First-principles data

At the r2SCAN level, v_Pt^{0} in Pt-In compound PtIn2 (Fm-3m, no. 225) (24-atom supercell, In-rich conditions) shows a formation energy of 0.40 eV.
According to PBE+D3(BJ), the (11-20) surface of Li2SnN2 (lithium tin nitride) (P-3m1, no. 164) (4.9 Å thick layer) (remark: doubtful: it includes the strain energy of another functional's geometry) has a surface energy of 1.95 J/m².